Computed values

According to DFT (r2SCAN), chalcopyrite beryllium silicon nitride has a shear modulus of 187 GPa and a Young's modulus of 445 GPa.
At the r²SCAN+rVV10 level, TaSbN$_{2}$ (R$\bar{3}$m, no. 166) shows a computed band gap of 0.00 eV.
According to r²SCAN+rVV10, Ca7Cd4Sb4Te5 (P-3m1) has an energy above competing phases of 16 meV/atom.
At the r²SCAN+rVV10 level, KWO$_{3}$ (Pn$\bar{3}$, no. 201) shows a net magnetic moment of 0.00 μB per atom.
According to DFT (r2SCAN), CrReB4 (Pmma) has a formation energy of -0.34 eV per atom.
At the DFT (r2SCAN) level, Ca4Au2Se3 (P-3m1) shows a density of 5.64 g/cm³, an energy above competing phases of 70 meV/atom and a cohesive energy of 4.26 eV/atom.
At the hybrid DFT (HSE06) level, Na$_{2}$BiS$_{2}$ (P$\bar{1}$, no. 2) shows a computed band gap of 1.79 eV.
At the r²SCAN+D4 level, La$_{5}$Au$_{2}$Bi$_{3}$Sb$_{2}$ (I4/mmm, no. 139) shows a volume of 32.0 Å³ per atom.
According to DFT (r2SCAN), Ag$_{15}$Pd$_{2}$Ir$_{15}$S$_{32}$ (P2/m, no. 10) has a density of 7.62 g/cm³, an energy above competing phases of 21 meV/atom and a cohesive energy of 4.33 eV/atom.
According to DFT (r2SCAN), the (112) surface plane of Ba$_{2}$LuBO$_{2}$N$_{2}$ (C2/m, no. 12) has a surface energy of 0.89 J/m².
At the DFT (r2SCAN) level, Rb3Ac2AuS4 (P2/m) shows a formation energy of -1.79 eV per atom.
At the DFT (r2SCAN) level, ThTaN3 (R3c) shows a density of 11.39 g/cm³ and a cohesive energy of 7.35 eV/atom.
At the DFT (r2SCAN) level, YZrAs$_{2}$ (P6$_{3}$/mmc, no. 194) shows a computed band gap of 0.00 eV.
At the DFT (r2SCAN) level, HgScHf2N2 (P63/mmc) shows a net magnetic moment of 0.00 μB per atom.
According to DFT (r2SCAN), Sr$_{3}$N$_{2}$H$_{4}$ (C2/m, no. 12) has a density of 3.71 g/cm³, an energy above competing phases of 46 meV/atom and a cohesive energy of 3.42 eV/atom.
At the DFT (r2SCAN) level, the (210) surface plane of CaRuGe$_{3}$ (Pm$\bar{3}$n, no. 223) shows a surface energy of 1.09 J/m².
At the derived from HSE06, and from the study of a defect (r²SCAN, against HSE06's band edges) level, a substitutional magnesium impurity at the scandium site in Sc$_{6}$WO$_{12}$ (R$\bar{3}$, no. 148) shows a distance of the dopant's acceptor level from the nearer band edge of 0.97 eV.
At the DFT (r2SCAN) level, the (100) surface plane of orthorhombic lanthanum indate shows a surface energy of 1.16 J/m².
According to r²SCAN+rVV10, KBa$_{3}$Ga$_{5}$Se$_{10}$Cl$_{2}$ (P1, no. 1) has a density of 4.75 g/cm³, an energy above competing phases of 0 meV/atom and a cohesive energy of 3.98 eV/atom.
According to DFT (r2SCAN), the (100) surface plane of CaMgCd$_{2}$S$_{4}$ (Pc, no. 7) has a surface energy of 0.50 J/m².
According to DFT (r2SCAN), SnV2O7 (Pa-3) has a net magnetic moment of 0.00 μB per atom.
At the DFT (r2SCAN) level, the (11-1) surface of NaBa2SrCaB3N6 (C2/m) (remark: may be polar) shows a surface energy of 1.09 J/m².
At the DFT (r2SCAN) level, the (110) surface plane of TiFe$_{3}$Co$_{8}$Ge$_{4}$ (Pm$\bar{3}$m, no. 221) (remark: on the TiFeCo4Ge2 side of (110), N next to Ti, H to Co and Ti) shows a barrier to splitting adsorbed NH3 in r2SCAN of 0.84 eV and a transition-state energy for splitting NH3 in r2SCAN of -0.36 eV.
According to DFT (r2SCAN), TiRu$_{4}$Ga$_{5}$ (P$\bar{3}$m1, no. 164) has a density of 8.50 g/cm³, an energy above competing phases of 252 meV/atom, a cohesive energy of 4.69 eV/atom and a states at Fermi level of 0.68 per eV per atom.
According to DFT (r2SCAN), Sc$_{2}$Os (I4/mmm, no. 139) has a bulk modulus of 82 GPa.
According to DFT (PBEsol), Ta$_{5}$Tl$_{2}$Te$_{2}$ (I4/mmm, no. 139) has a formation energy of -0.12 eV per atom.
At the DFT (r2SCAN) level, CsSc4Ir12Zn2Sn2 (I4/mmm) shows a volume of 18.2 Å³ per atom.
According to the study of doping limits (r²SCAN, against HSE06's band edges), calcium erbium sulfide (Pnma, no. 62) has a n-type doping limit below the conduction-band bottom of -0.53 eV, a p-type doping limit above the valence-band top of 0.89 eV and a lower doping limit of -0.53 eV.
At the DFT (r2SCAN) level, the (01$\bar{1}$6) surface plane of Gd$_{3}$O$_{4}$ (P$\bar{3}$m1, no. 164) shows a surface energy of 0.98 J/m².
At the DFT (r2SCAN) level, scandium(III) telluride (C2/c, no. 15) shows a computed band gap of 0.27 eV.
At the r²SCAN+U level, Y$_{11}$BeW$_{12}$O$_{48}$ (P1, no. 1) shows a density of 7.16 g/cm³ and an energy above competing phases of 85 meV/atom.
According to r²SCAN+rVV10, Fe2SnSe5 (P21/c) has a net magnetic moment of 0.00 μB per atom.